Simulation summary

bare W(110), reaction [C2H5O]* + Mo(CO)6 → [C2H5O]Mo(CO)5* + CO at a full inhibitor layer of ethanol (bound by EtOH → C2H5O* + ½ H2; 6.7 per nm²), 1.48 nm² cell, gas at 10 Pa
functional: transition-state theory on r²SCAN+rVV10
remark: not checked against measurements; from a constrained structure, not a true saddle; the final products' energy is unknown; with estimated vibrations
log₁₀ of the net reaction rate per surface site (s⁻¹) at 150 °C, side reactions ignored: -54.2
log₁₀ of the net reaction rate per surface site (s⁻¹) at 250 °C, side reactions ignored: -44.3
log₁₀ of the net reaction rate per surface site (s⁻¹) at 350 °C, side reactions ignored: -37.6

bare Mo(110), MoCl5 adsorbed on a full inhibitor layer of pinacolborane (bound by HBpin → BC6H12O2* + ½ H2; 2.6 per nm²), less one molecule per cell,, 1.54 nm² cell
functional: rev-vdW-DF2//r²SCAN+rVV10
remark: not checked against measurements
molecular adsorption energy (negative if bound): -6.29 eV

polar orthorhombic (Pca21) ZrO2 with Lu on 6.25% of the cation sites and Nb on 6.25% of the cation sites, stress-free, one quasi-random Zr28Lu2Nb2O64 cell, uniform polarization reversal with oxygen crossing the cation planes, through Pbcm
functional: PBEsol
remark: the same calculation in r2SCAN+rVV10 missed its lab check; real films switch at far lower fields
intrinsic switching field from the maximum slope of the energy path, forward: 14.4 MV/cm
intrinsic coercive field for backward switching, from the steepest slope of the energy path: 14.4 MV/cm

gas-phase reaction SnMe(OH)3 → SnMe(OH)2 + OH
functional: ωB97M(2)//PBE0-D3(BJ)
remark: not checked against measurements
DH_298 (bond dissociation enthalpy): 392.0 kJ/mol

gas-phase dissociative ionization e⁻ + Si(NMe2)2(OiPr) → Si(NMe2)(OiPr)⁺ + NMe2 + 2 e⁻
functional: ωB97M-V//ωB97X-D3(BJ)
remark: not checked against measurements
reaction threshold energy from thermochemistry at 0 K: 9.67 eV

MgO (Fm-3m), Gd on Mg's site, charge +1, no free-carrier scattering
functional: r²SCAN + T-matrix and Boltzmann transport
remark: this method missed its lab check on dopants that give free carriers; the defect's scattering is probably a little low
defect density required to reduce the lattice thermal conductivity by 10% at 300 K: 1.6e+19 cm^-3
defect density required to reduce the lattice thermal conductivity by 50% at 300 K: 2.4e+20 cm^-3

Si(100)-(2×1), with one H on each dimer atom, etch step (*Si)2(*SiH)SiH + HCl(g) → (*Si)2(*SiH)SiCl + H2(g) (HCl replacing H), 1.18 nm² cell
functional: ωB97M-V//r²SCAN+rVV10 with a CCSD(T) cluster correction
remark: r2SCAN+rVV10 missed its lab check on barriers
barrier height measured from the adsorbed state: 1.48 eV
energy of the TS referenced to the separated reactants: 1.29 eV
reverse reaction barrier with the products still adsorbed: 2.12 eV
overall energy barrier, desorption included (largest energy rise from any state to any later state): 1.48 eV

Ge–Ge bond scission in the Ge model cluster GeH2(OH)–GeH3 by F⁻(aq), 3 further explicit waters, etchant at 1 mol/L, associative path
functional: LC-ωPBE-D3(BJ)/SMD//B3LYP-D4
remark: this method missed its lab check; no saddle was found, so a constrained structure stands in for it
ΔG of TS1 for Ge-F bond formation at 25 °C with respect to the separate reactants: 101.7 kJ/mol